First-principles data

According to G0W0 from r²SCAN, WPt3 (C2/m) (start: r²SCAN) has a quasiparticle weight Z at the Fermi level by G0W0 from r2SCAN of 0.73, a narrowing of the bands at the Fermi level by G0W0 from r2SCAN of 6 % and an occupied bandwidth by G0W0 from r2SCAN of 10.83 eV.